| compound | space group | case | functional | average distance from Nb to its 12 nearest neighbors [angstrom] | average distance from Ta to its 12 nearest neighbors [angstrom] |
|---|---|---|---|---|---|
| ordered Ta0.5Nb0.5Pd3 | P21/m | (2,2) superlattice | r2SCAN | 2.788 | 2.783 |